Task: estimate the AM05 result for CuIn2PSe2 (I-4m2) (at 8 GPa) (remark: doubtful: the gap is so narrow that the bands may be crossed or inverted).
Answer: calculated E_g^dir 0.106 eV

Q: What does TASK give for CuInS4Sn (#82)?
A: The harmonic mean of the directional hole effective masses is 0.698 mₑ.